Calculated properties

Task: estimate the LDA result for a bilayer of α-In2Se3-type In2S3 (fourfold side down) on α-In2Se3-type In2S3 (fourfold side up) midway between AcBbA BcCaB and AcBbA CaAbC stacking (under a vertical pressure of 1 GPa, sites lettered from the bottom, anions in capitals) (remark: not checked against measurements; a layer's own planes slip at some shifts, so it may keep its form only by symmetry).
Answer: energy (enthalpy) relative to AcBbA BcCaB stacking 32.49 meV per unit cell and distance from the top atomic plane of the lower layer to the bottom atomic plane of the upper layer 2.822 angstrom